LDA (rigid bands) run on Cl|Si2|CN at +2% strain with 20×10¹² holes per cm² finished: Stark shift of the band gap = 3 meV, voltage on the gate = -2.86 V, capacitance-equivalent SiO₂ thickness = 1.52 nm
r2SCAN meta-GGA run on H|Ge1Si1|F at −3% strain with 6×10¹² holes per cm² finished: Stark shift of the band gap = 33 meV